DFT results

Within LAK on r2SCAN geometries, a Zn atom (bonded to 4 O at 1.90 to 1.97 Å) in a-InGaZnO₄ (cooling rate 3 K/ps) (no defects, quench #2) (remark: such values missed their lab check; a learned potential made the glass) is found to have an electric quadrupole interaction constant C_Q(⁶⁷Zn) of -13.8 MHz.